Calculated properties

PBE0@PBE run on Hf2GeSiO8 (No. 82), at 6 GPa finished: calculated smallest direct gap = 7.609 eV